{"formula": "octafluorocyclobutane adsorbed on bare C54-TiSi2(001)", "case": "coverage 0.64 per nm², intact", "xc": "r2SCAN+rVV10", "remark": "the thin slab distorts; the surface is metastable, as it has a lower form; at best metastable, as a reacted form is lower in r2SCAN+rVV10", "length of the shortest adsorbate-to-surface F-Ti bond [Å]": 2.40, "largest change in C–F bond distance upon adsorption [Å]": 0.030}
{"formula": "bare RuAl(110)", "case": "surface Ru atom (bonded to 6 Al and 4 Ru, and to F of the adsorbate; level with the adsorbate-free surface's top heavy atom) beside reacted XeF2 (split into Xe (on Ru), F (on Al) and F (on Al and Ru)), coverage 1.00 per nm²", "xc": "r2SCAN+rVV10", "remark": "other products may be lower", "d_min(Ru–Al) [Å]": 2.49, "largest bonded Ru–Al distance [Å]": 2.72, "shortest Ru-Ru bond distance [Å]": 2.77, "d_max(Ru–Ru) [Å]": 3.19, "distance from surface Ru to the bonded F atom of the adsorbate [Å]": 2.41}
{"formula": "oxygen interstitial (O_i) in a-In-Ga-Zn-O with In:Ga:Zn = 2:1:2", "case": "at a site where it rests at charge 0 as a peroxide ion, with O bonded to Ga at 1.98 Å, In at 2.24 Å, and O bonded to Zn at 1.95 Å, Zn at 1.99 Å", "xc": "r2SCAN", "remark": "a learned potential made the glass; not checked against measurements, and a related check on crystals missed; a single hole may be bound too weakly; one site in one model; a lower form of another sort isn't counted; the holes would rather be in the valence band", "double acceptor level (-1/-2) below E_c [eV]": 1.13, "double acceptor level (-1/-2) above E_v [eV]": -0.02}
{"formula": "H abstraction from N2H4* forming NH2NH* and H* on Ru(0001) functionalized with 1.9 acac per nm²", "case": "1.59 nm² cell, acac: acetylacetonate", "xc": "optB88-vdW//rev-vdW-DF2", "remark": "the same calculation in rev-vdW-DF2 missed its lab check on clean surfaces' barriers; the barrier may be far too high, as the path may not begin at the reactant's lowest pose; the clean surface's cell may differ in width", "E_TS(covered) − E_TS(clean), both relative to the gas phase [eV]": -0.01}
{"formula": "[GeF5(H2O)]⁻(aq)", "case": "octahedral, singlet", "xc": "ωB97M-V/SMD//B3LYP-D4 with no outer waters", "intrinsic atomic orbital (IAO) charge of the Ge atom [e]": 1.90, "mean IAO partial charge on the F ligands [e]": -0.63, "IAO charge on the water ligand [e]": 0.23, "q_IAO(most positive H) [e]": 0.449}
{"formula": "bare Mo(110)", "case": "1-octanethiol adsorbed, 1.54 nm² cell", "xc": "r2SCAN+rVV10", "energy change on adsorption of the intact molecule (negative if bound) [eV]": -2.55}
{"formula": "gas-phase reaction Nb(NMe2)5 + NH3 → Nb(NH2)(NMe2)4 + HNMe2", "xc": "ωB97M(2)//PBE0-D3(BJ)", "remark": "not checked against measurements; the barrier from the reactants' complex may be much higher", "one-step activation enthalpy at 298 K relative to the separated reactants [kJ/mol]": 21.9}
{"formula": "barium titanium oxide (BaTiO3)", "sg": "No. 99", "case": "tetragonal perovskite structure", "xc": "r2SCAN", "remark": "in r2SCAN the structure is unstable, or nearly so, even before it's strained", "unit-cell parameter a [Å]": 3.971, "c lattice constant [Å]": 4.118}
{"formula": "splitting of Al(C2H5)3Cl* into Al(C2H5)2Cl* + C2H5* on the mixed aluminum/rhodium-terminated RhAl(110) surface", "xc": "RPBE//rev-vdW-DF2", "remark": "this method puts whole depositions too far uphill", "surface reaction energy ΔE, each adsorbate in its own cell [eV]": -0.60}
{"formula": "P42/nmc tetragonal ZrO2, Be on 3.12% of cation sites, compensating O vacancies on 1.56% of O sites", "case": "stress-free, one quasi-random Zr31BeO63 cell", "xc": "r2SCAN+rVV10", "volume per cation site [Å³]": 33.47}
{"formula": "amorphous SiCN:H with a hydrogen content of 21 at.% (simulation cell Si46N32C26H28)", "case": "reaction Si-H + HF → Si-F + H2 of one molecule with one Si-H bond, at one 1.49 Å bond picked for a low transition state, with the attacked Si bonded to 1 H, 1 N and 2 C, and the leaving H to 1 Si", "xc": "PBE0-D3(BJ) on r2SCAN+rVV10 geometries", "remark": "barely checked against measurements; the glass is a bond-switching model; other bonds change too; this glass's gap and easiest reactions may be those of defects; probably about 0.2 eV too low, to judge by coupled cluster on molecules; the highest of 2 saddles; a higher saddle may lie on the way", "saddle-point energy (isolated molecule + pristine glass taken as zero) [eV]": 0.42, "activation energy relative to the molecule's lowest-energy state next to the bond [eV]": 0.79}
{"formula": "amorphous mixed oxide of indium, gallium and zinc in the atomic proportions 1:1:4", "case": "Zn atom (bonded to 4 O; 3.53 Å from the defect) at an O vacancy holding one H (charge -1; as H on metal; the missing O was bonded to 4 Zn; nearest metals Zn at 1.9 Å, Zn at 2.1 Å, Zn at 2.1 Å, Zn at 2.8 Å and Zn at 3.0 Å)", "xc": "HSE06 on r2SCAN geometries", "remark": "such values missed their lab check; a learned potential made the glass; it may ionize in a larger cell; metals trap two of the electrons, and in HSE06 such forms are almost never as stable as charge +1", "QCC C_Q for Zn-67 [MHz]": 27.1}
{"formula": "amorphous InGaZnO4 generated with a cooling rate of 3 K/ps", "case": "O atom (bonded to 2 In and 1 Zn; 3.90 Å from the defect) at an O vacancy holding one H (charge -1; as H on metal; the missing O was bonded to 2 In and 1 Ga; nearest metals Ga at 1.7 Å, In at 1.8 Å, In at 2.2 Å, Ga at 3.3 Å and Zn at 3.5 Å)", "xc": "r2SCAN", "remark": "not checked against measurements; a learned potential made the glass; it may ionize in a larger cell; metals trap two of the electrons, and in HSE06 such forms are almost never as stable as charge +1; without the cell's charged background, about 0.2 eV higher per unit of positive charge; with the core hole its sign may differ", "O 1s binding energy shift in the initial-state approximation, relative to the O mean in the pristine film [eV]": -0.77, "O 1s binding energy shift in the initial-state approximation, relative to the same atom without the defect [eV]": -0.12}
{"formula": "amorphous mixed oxide of indium, gallium and zinc in the atomic proportions 1:3:2", "case": "Ga atom (neighbours O at 1.81, 1.83 and 1.84 Å; nearest metal Ga at 2.77 Å; 1.84 Å from the defect) with the most spin in its sphere at an O vacancy (charge +1; the missing O was bonded to 1 In and 2 Ga; nearest metals Ga at 1.8 Å, Ga at 1.8 Å, In at 2.5 Å, Ga at 3.0 Å and Zn at 3.2 Å)", "xc": "HSE06 on r2SCAN geometries", "remark": "not checked against measurements; a learned potential made the glass; this method's Ga and In couplings were 30 to 70% too small in two measured radicals; the isotropic part lacks core polarization; this form is never the stable one in HSE06", "⁶⁹Ga isotropic hyperfine coupling constant [MHz]": 974, "smallest-magnitude principal component of the ⁶⁹Ga HFC tensor [MHz]": 904, "⁶⁹Ga hyperfine principal value (intermediate in magnitude) [MHz]": 911, "largest-magnitude principal value of the ⁶⁹Ga hyperfine tensor [MHz]": 1107}
{"formula": "h-BN", "sg": "P63/mmc", "case": "Re on B's site", "xc": "r2SCAN+rVV10 with HSE06 band edges", "zero-phonon transition energy for electron capture by the q = +1 defect [eV]": 3.24, "Franck–Condon shift for electron capture at charge +1 [eV]": 0.48, "mean energy of the phonons coupled to electron capture by a center of charge +1 [meV]": 105, "classical barrier height E_b for radiationless electron capture at defect charge +1 [eV]": 3.92, "luminescence band width at room temperature for capture of an electron by the defect with charge +1 [eV]": 0.54}
{"formula": "the reaction SiI2* → SiI* + I* on Si-terminated NbSi2(10-12)", "xc": "harmonic transition-state theory on RPBE//rev-vdW-DF2", "log10 of the fraction of gas-phase collisions with the surface that lead to reaction at 300 °C": 0.0}
{"formula": "low-cristobalite SiO2 (101) facet carrying trimethylsilyloxy groups at 2.4/nm² and OH at 2.4/nm²", "case": "F atom (bonded to Hf; one of 4 alike) of intact adsorbed HfF4, coverage 0.61 per nm²", "xc": "r2SCAN+rVV10", "remark": "one of several forms of this termination", "bond distance R(F–Hf) [Å]": 1.91, "height z (z = 0 at the top heavy atom of the adsorbate-free surface) [Å]": -0.8}
{"formula": "monoclinic ZrO2, space group P21/c, with Ti substituted on 6.25% of the cation sublattice", "case": "clamped to the polar phase's (111) plane at +3% biaxial strain, in its own lowest orientation, one quasi-random Zr30Ti2O64 cell", "xc": "r2SCAN", "remark": "not checked against measurements", "mean static relative permittivity at constant strain": 23.6, "static relative permittivity perpendicular to the film plane, strain held fixed, long axis inclined about 55° and twofold axis about 55° to the normal, the normal within the obtuse monoclinic angle": 23.8, "⟨ε_∞⟩": 5.09, "minimum principal static dielectric constant (clamped, constant strain)": 18.3, "ε_2^S (static, ε_1^S ≤ ε_2^S ≤ ε_3^S, principal values)": 24.9, "highest principal component of the static clamped-strain permittivity": 27.8}
{"formula": "amorphous mixed oxide of indium, gallium and zinc in the atomic proportions 3:1:1", "case": "O atom (bonded to 1 In and 2 Zn at 1.90 to 2.11 Å), defect-free, quenched sample 3", "xc": "LAK on r2SCAN geometries", "remark": "such values missed their lab check; a learned potential made the glass", "nuclear quadrupole coupling constant C_Q of ¹⁷O [MHz]": 2.95}
{"formula": "clean Si(100)-p(2×2) surface with asymmetric dimers", "case": "surface Si atom (bonded to 3 Si, and to O of the adsorbate; 0.3 Å below the adsorbate-free surface's top heavy atom) beside reacted CF3COOH (split into C2F3O2 (on Si) and H (on Si)), coverage 0.85 per nm²", "xc": "r2SCAN on r2SCAN+rVV10 geometries", "remark": "other products may be lower", "ground-state Bader charge of Si [e]": 0.78, "Q_Bader of Si (final state, incl. core-hole charge) [e]": -0.22}
{"formula": "bare Ru(0001) versus amorphous SiO2 with 4.1 OH per nm²", "case": "initial uptake of (tert-butylimido)tris(dimethylamido)tantalum after the inhibitor aniline (100 Pa; a layer with a one-molecule gap in each cell wherever it stays), precursor at 10 Pa", "xc": "transition-state theory on optB88-vdW//r2SCAN+rVV10 (no better than guessing on published processes)", "remark": "r2SCAN+rVV10 missed its lab check on sticking probabilities; first steps on ideal surfaces, not a film's selectivity; one patch of a glass that a learned potential made; the slab has a lower form; this approach missed its lab check on selectivity; uptake on Ru(0001) may be too high", "log10 of the uptake rate ratio of Ru(0001) to SiO2 at 150 °C": 0.0}
{"formula": "bare TiN(100)", "case": "reaction WF6 → WF5* + F* at a full inhibitor layer of acetylacetone (enol) (bound by Hacac → C5H7O2* + ½ H2; 3.4 per nm²), 1.78 nm² cell, gas at 10 Pa", "xc": "transition-state theory on rev-vdW-DF2//r2SCAN+rVV10", "remark": "not checked against measurements; a product has no bond to the surface, and might desorb; each molecule is taken to wait as the bound ion; its electronic state is in doubt; the adsorbed precursor is ionized, so this holds only at about one per cell; the product can fall back, so it assumes a further step that takes 1 s; with estimated vibrations", "log10 of the net turnover frequency in s⁻¹ at 250 °C, neglecting competing reactions": -15.4, "log10 of the net turnover frequency in s⁻¹ at 400 °C, neglecting competing reactions": -12.2, "log10 of the net turnover frequency in s⁻¹ at 550 °C, neglecting competing reactions": -11.5}
{"formula": "Si3N4 (amorphous, surface NH2: 4.3 nm⁻², surface NH: 4.3 nm⁻²)", "case": "etch step (*N)2(*NH)Si(NH2) + HCl(g) → (*N)2(*NH)SiCl + NH3(g) (HCl replacing NH2), at the Si that starts bonded to N at 1.71, N at 1.71, N at 1.81 and N at 1.85 Å, whose 1.71 Å bond breaks, 1.16 nm² cell", "xc": "r2SCAN+rVV10", "remark": "one patch of a glass that a learned potential made; one site of one small amorphous model; the saddle covers only a later part of the step; the surface is metastable, as it has a lower form", "Si-Cl distance at the transition state (a bond that the reaction forms) [Å]": 2.23, "N-H distance at the transition state (a bond that the reaction forms) [Å]": 1.03, "chlorine–hydrogen separation in the transition state for the bond that breaks [Å]": 2.75, "silicon–nitrogen separation in the transition state for the bond that breaks [Å]": 2.56, "lower bound on the imaginary frequency of the transition state [cm-1]": 216}
{"formula": "elementary step AlH3* + ScI3* → AlH3I* + ScI2* on Al/Sc-terminated Al3Sc(111)", "xc": "harmonic transition-state theory on rev-vdW-DF2", "remark": "this method missed its lab check on barriers; a pose with a barely broken bond is lower; the barrier may be too low, as DFT didn't follow the whole path", "300 °C reverse rate constant per site at unit coverages, log10(k/s⁻¹)": 12.4}